Relaxed structures from a DFT study of a vacancy of Se next to interstitial H in ZnSe (F-43m)

They can include metastable forms and reference structures, such as a clean host or a free molecule. Learned potentials proposed many of the starting structures, and made any amorphous part.

A periodic cell (HSe127Zn128, charge +1), relaxed in HSE06:
256
Lattice="-11.402 11.402 11.402 11.402 -11.402 11.402 11.402 11.402 -11.402" pbc="T T T"
Se 9.978 9.98 -9.977
Zn 11.379 8.576 -8.533
Zn 8.55 11.406 -8.544
Se 7.139 9.956 -7.131
Se 9.975 12.826 -7.122
Zn 5.715 5.701 -5.697
Zn 17.1 5.695 -5.695
Zn 8.551 8.537 -5.698
Zn 14.251 8.551 -5.692
Zn 5.706 11.388 -5.706
Zn 11.396 11.4 -5.695
Zn 8.548 14.251 -5.695
Zn 11.425 5.724 -5.647
Se 4.283 4.278 -4.275
Se 9.976 4.276 -4.263
Se 15.669 4.273 -4.275
Se 7.129 7.123 -4.267
Se 4.274 9.978 -4.272
Se 9.973 9.968 -4.275
Se 7.119 12.821 -4.274
Se 12.842 7.142 -4.24
Zn 5.691 2.856 -2.832
Zn 11.4 2.852 -2.836
Zn 2.854 5.705 -2.849
Zn 8.552 5.699 -2.836
Zn 14.261 5.695 -2.832
Zn 5.698 8.553 -2.845
Zn 11.395 8.56 -2.832
Zn 2.849 11.402 -2.845
Zn 8.547 11.398 -2.849
Zn 5.697 14.246 -2.843
Se 4.267 1.424 -1.418
Se 9.98 1.421 -1.414
Se 7.121 4.28 -1.414
Se 12.831 4.271 -1.414
Se 18.527 4.274 -1.428
Se 4.267 7.138 -1.419
Se 9.972 7.13 -1.414
Se 1.41 10.003 -1.409
Se 7.113 9.985 -1.418
Se 4.248 12.841 -1.409
Se 9.974 12.827 -1.428
Se 7.124 15.676 -1.429
Se 4.273 18.526 -1.431
Zn 5.707 0.007 -0.003
Zn 14.259 2.84 0.004
Zn 2.843 2.854 0.002
Zn 8.552 2.851 0.003
Zn 0.001 5.701 -0.002
Zn 5.693 5.711 0.004
Zn 11.4 5.7 0.003
Zn 14.245 8.545 -0.003
Zn 2.843 8.567 0.006
Zn 8.541 8.558 0.004
Zn 5.684 11.408 0.006
Zn 8.551 14.251 -0.002
Zn 0.01 11.417 0.05
Zn 2.834 14.242 0.05
Se 4.285 -1.416 1.433
Se 1.418 1.424 1.426
Se 7.126 1.426 1.426
Se 12.848 1.403 1.43
Se 18.532 1.419 1.423
Se 4.268 4.279 1.424
Se 9.976 4.276 1.428
Se 15.684 4.272 1.424
Se 1.42 7.132 1.423
Se 7.104 7.148 1.43
Se 12.826 7.125 1.426
Se -1.428 9.974 1.425
Se 4.218 10.034 1.438
Se 9.972 9.984 1.424
Se 7.12 12.831 1.423
Se 4.278 15.679 1.425
Se 1.449 18.553 1.449
Se 1.267 12.985 1.48
H -1.426 15.678 2.303
Zn 8.551 -0.009 2.84
Zn 14.287 -0.036 2.84
Zn 11.411 2.841 2.836
Zn 17.109 2.847 2.847
Zn 5.692 2.851 2.84
Zn 2.843 5.704 2.847
Zn 8.541 5.711 2.836
Zn 14.261 5.701 2.84
Zn 5.665 8.587 2.84
Zn 11.401 8.56 2.84
Zn 8.548 11.408 2.847
Zn 2.763 11.488 2.843
Zn 2.843 0.005 2.851
Zn -0.008 2.851 2.851
Zn -2.844 5.7 2.851
Zn 0 8.547 2.858
Zn -2.829 11.377 2.87
Zn 5.705 14.251 2.858
Zn -0.232 14.484 2.921
Zn -2.621 16.872 2.921
Zn 2.875 17.081 2.869
Se 4.274 -4.275 4.28
Se 1.426 -1.427 4.28
Se 7.127 -1.429 4.273
Se 12.84 -1.437 4.268
Se 4.271 1.426 4.273
Se 9.981 1.417 4.262
Se 15.689 1.411 4.268
Se -4.269 4.272 4.271
Se 1.417 4.279 4.271
Se 7.117 4.281 4.262
Se 12.835 4.27 4.262
Se -1.425 7.128 4.281
Se 4.264 7.14 4.268
Se 9.971 7.134 4.262
Se -4.278 9.978 4.28
Se 1.411 9.997 4.271
Se 7.112 9.988 4.268
Se -1.456 12.846 4.289
Se 4.255 12.841 4.271
Se -4.258 15.647 4.289
Se 1.405 15.708 4.289
Se 7.124 15.676 4.281
Se -1.395 18.509 4.289
Zn 11.403 -5.698 5.707
Zn 8.548 -2.865 5.689
Zn 14.266 -2.856 5.696
Zn 5.693 -0.007 5.688
Zn 11.411 -0.007 5.68
Zn 2.835 2.848 5.689
Zn 8.537 2.837 5.66
Zn 14.259 2.841 5.68
Zn -5.687 5.703 5.689
Zn 0.002 5.703 5.707
Zn 5.693 5.71 5.68
Zn 11.415 5.714 5.66
Zn -2.846 8.553 5.707
Zn 2.844 8.565 5.696
Zn 8.541 8.558 5.68
Zn -5.701 11.403 5.71
Zn 0 11.416 5.704
Zn 5.686 11.407 5.696
Zn 8.549 14.25 5.707
Zn 2.835 14.252 5.704
Zn -2.875 14.228 5.755
Se 9.976 -7.126 7.126
Se 7.125 -4.278 7.125
Se 12.833 -4.27 7.128
Se 4.277 -1.423 7.127
Se 9.989 -1.44 7.105
Se 1.423 1.425 7.125
Se 7.124 1.424 7.113
Se 12.83 1.422 7.116
Se -1.426 4.276 7.126
Se 4.26 4.288 7.105
Se 9.976 4.276 7.074
Se 15.692 4.263 7.105
Se -4.275 7.126 7.125
Se 1.431 7.133 7.128
Se 7.122 7.129 7.116
Se 12.828 7.127 7.113
Se -7.129 9.975 7.127
Se -1.423 9.985 7.127
Se 4.276 9.975 7.13
Se 9.963 9.991 7.105
Se 1.421 12.83 7.135
Se 7.119 12.821 7.128
Se -4.292 12.812 7.162
Zn 5.697 -2.857 8.547
Zn 2.844 -0.003 8.547
Zn 8.545 -0.041 8.5
Zn 5.659 2.845 8.5
Zn 11.386 2.865 8.482
Zn 8.566 5.686 8.482
Zn 14.293 5.706 8.5
Zn -5.696 8.554 8.547
Zn 11.407 8.592 8.5
Zn 11.401 -8.549 8.551
Zn 8.551 -5.704 8.551
Zn 11.408 -2.848 8.559
Zn -0.003 2.851 8.551
Zn -2.849 5.701 8.551
Zn 2.853 5.707 8.559
Zn 0.003 8.555 8.553
Zn 5.701 8.551 8.557
Zn -2.845 11.393 8.57
Zn 2.852 11.4 8.557
Zn 8.544 11.399 8.559
Zn 5.697 14.248 8.553
Se 10 1.404 9.934
Se 7.105 4.299 9.934
Se 12.848 4.252 9.934
Se 9.952 7.147 9.934
Se 12.827 -7.124 9.974
Se 4.283 -4.275 9.984
Se 9.978 -4.275 9.973
Se 1.426 -1.417 9.984
Se 7.128 -1.423 9.971
Se 4.277 1.427 9.971
Se 1.426 4.278 9.973
Se -1.424 7.126 9.974
Se 4.302 7.112 9.993
Se 7.14 9.95 9.993
Se -4.278 9.969 9.984
Se 1.437 9.968 9.984
Se 12.824 9.974 9.971
Se 4.283 12.815 9.984
Se 9.974 12.826 9.973
Zn 8.21 2.509 11.056
Zn 11.743 6.042 11.056
Zn 11.401 -11.395 11.396
Zn 8.55 -8.552 11.4
Zn 5.708 -5.704 11.404
Zn 8.551 -2.858 11.396
Zn -0.004 0.007 11.404
Zn 5.664 -0.037 11.394
Zn 2.842 2.851 11.396
Zn -5.694 5.701 11.396
Zn -0.001 5.702 11.4
Zn -2.848 8.544 11.404
Zn 2.866 8.545 11.408
Zn -8.516 8.588 11.394
Zn 0.009 11.395 11.406
Zn 5.707 11.386 11.408
Zn 5.716 5.711 11.452
Zn 8.54 8.536 11.452
Se 9.976 -7.126 12.823
Se 7.132 -4.275 12.828
Se 4.265 -1.435 12.836
Se 1.425 1.431 12.828
Se -1.426 4.276 12.823
Se 4.272 4.274 12.828
Se -4.277 7.12 12.828
Se 1.43 7.122 12.825
Se 4.332 9.92 12.84
Se -1.422 9.969 12.826
Se 7.101 1.4 12.851
Se 7.283 6.969 12.882
Zn 0.002 8.545 14.249
Zn 5.787 8.465 14.245
Zn 5.707 -2.855 14.253
Zn 2.845 0.006 14.253
Zn -0.001 2.858 14.253
Zn 5.675 2.872 14.271
Zn -2.851 5.693 14.253
Zn 2.845 5.702 14.26
Zn -5.697 8.545 14.253
Se 4.279 -4.277 15.675
Se 1.423 -1.422 15.675
Se -1.429 1.432 15.673
Se 4.277 1.424 15.682
Se 1.426 4.277 15.683
Se -1.423 7.119 15.673
Se 4.295 7.112 15.673
Zn 2.857 -2.843 17.09
Zn 0.002 0.014 17.091
Zn 2.852 2.856 17.109
Se 1.425 1.427 18.527
Zn 2.853 0.006 19.949

A periodic cell (HSe127Zn128, charge -1), relaxed in HSE06:
256
Lattice="-11.402 11.402 11.402 11.402 -11.402 11.402 11.402 11.402 -11.402" pbc="T T T"
Se 9.976 9.977 -9.974
Zn 8.56 11.412 -8.547
Se 7.136 9.976 -7.129
Se 12.816 9.978 -7.129
Zn 8.551 8.543 -5.695
Zn 14.243 8.546 -5.712
Se 15.68 4.279 -4.276
Se 7.117 7.122 -4.272
Se 12.83 7.117 -4.278
Se 9.976 9.977 -4.274
Se 7.122 12.837 -4.278
Se 9.977 4.282 -4.247
Zn 2.851 5.7 -2.852
Zn 11.408 8.551 -2.852
Zn 8.544 11.403 -2.852
Zn 5.7 2.851 -2.836
Zn 11.407 2.869 -2.816
Zn 17.112 2.868 -2.841
Zn 8.547 5.708 -2.837
Zn 14.27 5.711 -2.841
Zn 5.681 8.547 -2.846
Zn 5.683 14.243 -2.841
Zn 2.841 17.085 -2.841
Se 4.26 1.439 -1.408
Se 9.975 1.434 -1.404
Se 15.7 1.442 -1.403
Se 1.412 4.306 -1.413
Se 7.112 4.291 -1.408
Se 12.843 4.299 -1.403
Se 4.245 7.139 -1.413
Se 9.977 7.138 -1.418
Se 7.114 9.978 -1.429
Se 4.25 12.811 -1.424
Se 9.975 12.816 -1.418
Se 7.109 15.655 -1.403
Se 4.252 18.512 -1.403
Zn 5.688 0.009 0.008
Zn 11.413 0.012 0.01
Zn 17.124 0.009 0.012
Zn 2.836 2.881 0.008
Zn 8.542 2.863 0.008
Zn 14.297 2.896 0.016
Zn 5.67 5.715 0.008
Zn 11.41 5.723 0.012
Zn 0.037 5.778 0.049
Zn 2.773 8.514 0.049
Zn 8.542 8.559 0.002
Zn 5.672 11.382 0.005
Zn 2.737 14.139 0.021
Zn 8.542 14.231 0.012
Zn 5.655 17.058 0.016
Zn 2.828 19.945 0.012
Se 4.258 -1.425 1.426
Se 9.976 -1.425 1.426
Se 15.694 -1.425 1.426
Se 1.408 1.443 1.426
Se 18.546 1.442 1.429
Se 7.1 1.451 1.433
Se 12.852 1.451 1.42
Se -1.422 4.311 1.426
Se 4.207 4.344 1.445
Se 9.976 4.293 1.426
Se 15.745 4.344 1.412
Se 7.108 7.143 1.426
Se 12.844 7.145 1.429
Se 4.24 9.973 1.426
Se 9.976 9.977 1.428
Se 1.249 12.652 1.356
Se 7.109 12.809 1.429
Se 4.207 15.61 1.412
Se 1.406 18.512 1.429
Se 1.229 7.322 1.52
Zn 2.829 0.009 2.842
Zn 8.54 0.011 2.837
Zn 14.267 0.01 2.841
Zn 5.654 2.897 2.835
Zn 11.411 2.866 2.841
Zn 17.124 2.883 2.848
Zn 8.542 5.722 2.842
Zn 14.284 5.722 2.848
Zn -2.824 5.784 2.849
Zn 2.716 5.836 2.815
Zn 2.767 11.375 2.849
Zn -0.028 14.17 2.849
Zn 5.668 14.231 2.848
Zn 2.829 17.071 2.848
Zn -0.014 2.882 2.855
Zn 5.669 8.565 2.855
Zn 11.411 8.561 2.855
Zn 8.541 11.393 2.855
Zn -2.838 17.073 2.855
Zn -0.01 19.944 2.855
Zn -0.555 9.106 2.97
Zn -2.304 10.855 2.968
Se 7.116 -1.426 4.255
Se 12.837 -1.424 4.255
Se -1.426 1.438 4.284
Se 4.253 1.442 4.258
Se 9.977 1.435 4.255
Se 15.693 1.441 4.262
Se -4.259 4.313 4.262
Se 1.411 4.305 4.277
Se 7.109 4.298 4.258
Se 12.842 4.292 4.262
Se -1.434 7.135 4.336
Se 4.246 7.14 4.277
Se 9.975 7.137 4.273
Se -4.269 9.969 4.338
Se 1.416 9.985 4.336
Se 7.113 9.977 4.284
Se -1.418 12.82 4.337
Se 4.238 12.81 4.262
Se 9.977 12.817 4.273
Se -4.263 15.649 4.277
Se 1.407 15.64 4.262
Se 7.11 15.662 4.262
Se -1.426 18.516 4.284
Se 4.259 18.513 4.262
Zn 14.27 -2.858 5.668
Zn 8.552 -2.849 5.677
Zn 0 0.009 5.707
Zn 5.683 0.008 5.668
Zn 11.4 -0.001 5.677
Zn 17.112 0.006 5.69
Zn -2.854 2.877 5.701
Zn 2.837 2.874 5.69
Zn 8.543 2.869 5.668
Zn 14.257 2.855 5.688
Zn -5.696 5.706 5.707
Zn -0.013 5.715 5.722
Zn 5.677 5.714 5.69
Zn 11.407 5.71 5.69
Zn -2.89 8.514 5.749
Zn 2.836 8.564 5.722
Zn 8.542 8.551 5.707
Zn -5.689 11.39 5.722
Zn 0.038 11.44 5.749
Zn 5.674 11.405 5.701
Zn -2.839 14.24 5.722
Zn 2.845 14.247 5.707
Zn 8.545 14.243 5.69
Zn -5.689 17.08 5.69
Zn 0.002 17.077 5.701
Zn 5.696 17.098 5.688
Se 7.126 -4.276 7.101
Se 12.85 -4.299 7.074
Se 4.269 -1.422 7.102
Se 9.976 -1.425 7.095
Se 15.684 -1.428 7.102
Se 1.433 1.43 7.13
Se 7.102 1.449 7.073
Se 12.827 1.426 7.101
Se 4.271 4.28 7.128
Se 9.973 4.282 7.102
Se 15.674 4.273 7.126
Se 7.121 7.118 7.13
Se 12.836 7.123 7.124
Se -1.426 9.977 7.146
Se 9.976 9.977 7.128
Se 7.116 12.831 7.124
Se -7.122 15.673 7.128
Se -1.427 4.27 7.154
Se -4.302 7.101 7.188
Se 1.426 7.125 7.157
Se -7.133 9.976 7.155
Se 4.281 9.978 7.154
Se -4.278 12.829 7.157
Se 1.45 12.853 7.188
Zn 8.555 -5.702 8.524
Zn 11.428 -2.877 8.486
Zn 5.699 -2.846 8.524
Zn 8.525 0.026 8.486
Zn 14.253 -0.004 8.524
Zn 11.397 2.852 8.524
Zn 11.402 8.545 8.55
Zn 8.55 11.409 8.55
Zn 11.406 -8.532 8.556
Zn 2.869 0.005 8.556
Zn 0.003 2.844 8.565
Zn 5.699 2.852 8.55
Zn -2.857 5.683 8.586
Zn 2.85 5.701 8.566
Zn 8.546 5.682 8.556
Zn -5.72 8.546 8.586
Zn 5.707 8.548 8.565
Zn -0.008 8.559 8.564
Zn -8.56 11.406 8.565
Zn -2.844 11.395 8.564
Zn 2.868 11.408 8.586
Se 10.016 -4.295 9.912
Se 12.847 -1.465 9.912
Se 7.106 -1.385 9.911
Se 9.937 1.445 9.911
Se 9.975 -9.965 9.973
Se 7.142 -7.101 9.978
Se 4.3 -4.26 9.978
Se 1.436 -1.426 9.973
Se 4.306 1.412 9.99
Se 7.139 4.245 9.99
Se 1.438 4.26 9.994
Se 12.811 4.251 9.978
Se -1.424 7.118 9.998
Se 4.291 7.113 9.994
Se 9.977 7.115 9.973
Se -4.285 9.979 9.998
Se 1.433 9.975 9.998
Se 7.137 9.978 9.984
Se 12.815 9.976 9.984
Zn 8.772 -2.629 11.215
Zn 11.18 -0.221 11.214
Zn 11.394 -11.393 11.404
Zn 8.571 -8.523 11.407
Zn 5.814 -5.588 11.423
Zn 2.878 -2.83 11.407
Zn 0.008 -0.007 11.404
Zn 2.88 2.837 11.41
Zn 0.008 5.689 11.41
Zn 5.714 5.671 11.41
Zn 11.382 5.673 11.407
Zn -2.863 8.54 11.412
Zn 2.862 8.543 11.41
Zn 8.558 8.543 11.404
H 9.976 -1.425 11.537
Zn 5.777 0.037 11.451
Zn 8.514 2.774 11.451
Se 7.301 -4.1 12.758
Se 4.31 -1.421 12.828
Se 1.442 1.408 12.828
Se 4.344 4.207 12.847
Se 9.972 4.241 12.828
Se -1.426 4.259 12.828
Se -4.302 7.101 12.823
Se 1.45 7.101 12.835
Se 7.143 7.109 12.828
Se 7.322 1.229 12.922
Zn 5.835 2.716 14.218
Zn 0.008 2.83 14.244
Zn -2.861 5.686 14.244
Zn 2.897 5.654 14.238
Zn -5.717 8.542 14.243
Zn 0.011 8.54 14.239
Zn 5.721 8.543 14.244
Zn 5.783 -2.823 14.251
Zn 2.881 -0.013 14.257
Se 4.313 -4.258 15.664
Se 1.437 -1.425 15.686
Se 4.304 1.412 15.679
Se 1.441 4.254 15.661
Se -1.427 7.116 15.657
Se 4.297 7.11 15.661
Zn 2.876 -2.853 17.103
Zn 0.008 0 17.109
Zn 2.873 2.838 17.093
Zn 0.007 5.683 17.07
Se 1.429 1.434 18.532
Se -1.423 4.269 18.504

A periodic cell (HSe127Zn128, charge +1), relaxed in DD-r2SCAN (15.6% exact exchange):
256
Lattice="-11.3277 11.3277 11.3277 11.3277 -11.3277 11.3277 11.3277 11.3277 -11.3277" pbc="T T T"
Se 9.913 9.914 -9.908
Zn 11.304 8.52 -8.472
Zn 8.494 11.332 -8.486
Se 7.093 9.891 -7.083
Se 9.91 12.742 -7.072
Zn 5.68 5.663 -5.66
Zn 16.989 5.659 -5.654
Zn 8.496 8.479 -5.66
Zn 5.67 11.313 -5.666
Zn 11.322 11.326 -5.654
Zn 8.493 14.158 -5.655
Zn 11.35 5.687 -5.608
Se 9.911 4.248 -4.232
Se 15.565 4.245 -4.245
Se 4.257 4.251 -4.245
Se 7.083 7.076 -4.237
Se 12.758 7.095 -4.21
Se 4.247 9.912 -4.242
Se 9.909 9.902 -4.245
Se 7.073 12.737 -4.244
Zn 5.654 2.838 -2.81
Zn 11.326 2.833 -2.814
Zn 16.986 2.828 -2.829
Zn 2.836 5.668 -2.829
Zn 8.497 5.662 -2.814
Zn 14.168 5.658 -2.81
Zn 5.662 8.497 -2.824
Zn 11.322 8.505 -2.81
Zn 2.832 11.327 -2.825
Zn 8.492 11.323 -2.829
Zn 5.66 14.153 -2.822
Se 4.239 1.414 -1.405
Se 9.915 1.412 -1.401
Se 15.583 1.404 -1.407
Se 21.237 1.415 -1.417
Se 1.416 4.25 -1.417
Se 12.747 4.244 -1.401
Se 18.406 4.246 -1.417
Se 7.075 4.252 -1.401
Se 4.239 7.092 -1.407
Se 9.907 7.084 -1.401
Se 1.402 9.938 -1.398
Se 7.068 9.92 -1.407
Se 9.909 12.743 -1.417
Se 4.222 12.757 -1.398
Se 7.078 15.573 -1.417
Se 4.244 18.404 -1.417
Zn 5.669 0.006 0.001
Zn 11.337 -0.007 0.007
Zn 2.824 2.835 0.005
Zn 8.496 2.832 0.006
Zn 14.166 2.822 0.007
Zn 0.001 5.664 0.001
Zn 5.656 5.674 0.007
Zn 11.327 5.663 0.006
Zn 2.825 8.511 0.009
Zn 8.486 8.503 0.007
Zn 14.154 8.49 0.001
Zn 5.648 11.334 0.009
Zn 0.011 11.341 0.051
Zn 2.818 14.148 0.051
Se 4.255 -1.408 1.428
Se 1.409 1.415 1.42
Se 7.079 1.416 1.42
Se 12.765 1.394 1.424
Se 18.411 1.411 1.417
Se -1.416 4.248 1.414
Se 9.911 4.248 1.422
Se 15.582 4.244 1.417
Se 4.24 4.252 1.417
Se 1.411 7.085 1.417
Se 7.057 7.102 1.424
Se 12.743 7.08 1.42
Se -1.418 9.909 1.419
Se 9.908 9.919 1.417
Se 4.189 9.97 1.431
Se 7.074 12.748 1.417
Se 4.25 15.577 1.419
Se 1.436 18.428 1.446
Se 1.258 12.901 1.471
H -1.417 15.576 2.262
Zn 2.825 0.004 2.836
Zn 8.495 -0.009 2.825
Zn 14.196 -0.037 2.824
Zn -0.008 2.833 2.835
Zn 5.655 2.832 2.825
Zn 11.337 2.822 2.82
Zn 16.998 2.829 2.832
Zn -2.825 5.663 2.835
Zn 2.825 5.667 2.832
Zn 8.485 5.674 2.82
Zn 14.168 5.664 2.825
Zn 0 8.491 2.842
Zn 5.627 8.532 2.824
Zn 11.327 8.505 2.825
Zn 8.492 11.335 2.832
Zn 2.744 11.415 2.826
Zn 5.668 14.159 2.842
Zn -2.81 11.304 2.856
Zn -0.235 14.394 2.89
Zn -2.598 16.757 2.89
Zn 2.855 16.969 2.856
Se 7.08 -1.419 4.248
Se 12.758 -1.428 4.242
Se 4.244 1.417 4.248
Se 9.917 1.408 4.237
Se 15.587 1.402 4.242
Se -4.242 4.245 4.247
Se 12.751 4.243 4.237
Se 1.409 4.251 4.247
Se 7.071 4.253 4.237
Se 4.235 7.094 4.242
Se 9.906 7.088 4.237
Se 1.401 9.933 4.245
Se 7.065 9.924 4.242
Se 4.226 12.758 4.245
Se 4.246 -4.247 4.256
Se 1.417 -1.418 4.256
Se -1.416 7.081 4.256
Se -4.25 9.914 4.256
Se -1.445 12.767 4.26
Se -4.225 15.548 4.26
Se 1.392 15.604 4.26
Se 7.078 15.575 4.256
Se -1.389 18.384 4.26
Zn 11.337 -0.008 5.645
Zn 8.482 2.819 5.626
Zn 14.167 2.822 5.645
Zn 5.656 5.674 5.645
Zn 11.34 5.677 5.626
Zn 8.485 8.503 5.645
Zn 11.329 -5.661 5.673
Zn 2.831 -2.832 5.677
Zn 8.493 -2.846 5.655
Zn 14.174 -2.838 5.661
Zn 5.657 -0.007 5.655
Zn 2.818 2.83 5.655
Zn -5.651 5.666 5.655
Zn 0.002 5.666 5.673
Zn -2.827 8.498 5.673
Zn 2.825 8.511 5.661
Zn -5.664 11.328 5.677
Zn -0.001 11.345 5.668
Zn 5.648 11.334 5.661
Zn -2.855 14.137 5.72
Zn 2.814 14.16 5.668
Zn 8.493 14.157 5.673
Se 9.911 4.248 7.032
Se 9.911 -7.08 7.083
Se 7.079 -4.249 7.083
Se 12.75 -4.242 7.084
Se 4.25 -1.413 7.084
Se 9.924 -1.429 7.063
Se 1.414 1.416 7.083
Se 7.079 1.416 7.07
Se 12.747 1.412 7.071
Se -1.417 4.248 7.083
Se 15.589 4.235 7.063
Se 4.234 4.261 7.063
Se -4.247 7.08 7.083
Se 1.421 7.087 7.084
Se 7.075 7.084 7.071
Se 12.743 7.08 7.07
Se -7.083 9.909 7.084
Se -1.414 9.922 7.082
Se 4.248 9.911 7.085
Se 9.898 9.925 7.063
Se -4.263 12.729 7.118
Se 1.412 12.747 7.091
Se 7.072 12.738 7.084
Zn 8.491 -0.038 8.45
Zn 5.625 2.828 8.45
Zn 11.314 2.845 8.429
Zn 8.509 5.65 8.429
Zn 14.197 5.668 8.45
Zn 11.332 8.534 8.45
Zn 11.327 -8.493 8.498
Zn 8.495 -5.666 8.498
Zn 5.661 -2.837 8.495
Zn 11.334 -2.829 8.506
Zn 2.827 -0.002 8.495
Zn -0.003 2.832 8.498
Zn -2.83 5.664 8.498
Zn 2.834 5.671 8.506
Zn -5.66 8.498 8.495
Zn 0.003 8.501 8.499
Zn 5.663 8.496 8.503
Zn -8.494 11.333 8.495
Zn -2.827 11.319 8.518
Zn 2.833 11.327 8.504
Zn 8.488 11.325 8.506
Se 4.256 -4.246 9.923
Se 9.913 -4.246 9.911
Se 1.417 -1.408 9.923
Se 7.083 -1.412 9.911
Se 4.251 1.419 9.911
Se 9.937 1.398 9.875
Se 12.761 4.222 9.875
Se 1.417 4.25 9.911
Se 7.061 4.273 9.875
Se -1.415 7.081 9.911
Se 4.273 7.067 9.93
Se 9.886 7.098 9.875
Se -4.25 9.903 9.923
Se 1.427 9.904 9.921
Se 7.092 9.886 9.93
Se 12.74 9.908 9.911
Zn 8.162 2.499 10.993
Zn 11.66 5.997 10.993
Zn 11.326 -11.32 11.325
Zn 8.494 -8.496 11.329
Zn 5.671 -5.667 11.333
Zn 8.496 -2.839 11.325
Zn -0.004 0.007 11.333
Zn 5.63 -0.033 11.325
Zn -2.832 2.831 11.329
Zn 2.824 2.833 11.325
Zn -5.657 5.663 11.325
Zn -0.001 5.665 11.329
Zn -8.463 8.529 11.325
Zn -2.83 8.488 11.333
Zn 2.846 8.49 11.337
Zn 5.669 11.313 11.337
Zn 5.677 5.675 11.379
Zn 8.484 8.482 11.379
Se 7.085 -4.247 12.748
Se 1.416 1.422 12.748
Se -1.417 4.248 12.742
Se 4.245 4.246 12.747
Se -4.25 7.074 12.748
Se 1.421 7.075 12.744
Se -1.413 9.904 12.745
Se 4.239 -1.424 12.755
Se 7.059 1.395 12.774
Se 7.237 6.923 12.799
Se 4.305 9.854 12.758
Zn 5.67 -2.836 14.164
Zn 2.827 0.007 14.164
Zn -0.001 2.839 14.163
Zn 5.639 2.855 14.183
Zn -2.832 5.656 14.163
Zn 2.827 5.665 14.169
Zn 5.751 8.408 14.154
Zn -5.66 8.489 14.164
Zn 0.003 8.489 14.16
Se 4.251 -4.249 15.576
Se 1.414 -1.413 15.576
Se -1.42 1.423 15.574
Se 4.249 1.415 15.584
Se 1.417 4.249 15.584
Se -1.413 7.073 15.574
Se 4.268 7.066 15.573
Zn 2.838 -2.825 16.983
Zn 0.002 0.014 16.983
Zn 2.833 2.837 17.001
Se 1.416 1.417 18.41
